SCAN predicts that Ta2GaB [No. 194] has a heat of formation of -0.48 eV per atom.

PET-OMAD-S (machine-learned potential) predicts that Al5P3Sb2 [No. 44] has a G_Hill of 33.69 GPa, an isotropic Young's modulus in the Voigt–Reuss–Hill (VRH) scheme of 86.61 GPa, a Poisson's ratio ν_H in the Hill approximation of 0.285, an empirically predicted hardness H_V of 5.087 GPa, an isotropic aggregate V_P of 5.801 km/s and a transverse wave speed c_T in a polycrystalline solid of 3.179 km/s.